Q: What does DFT-r2SCAN give for a (100)-oriented surface of ordered In0.75Al0.25Bi (P-43m)?
A: The γ_surf is 0.42 J/m2.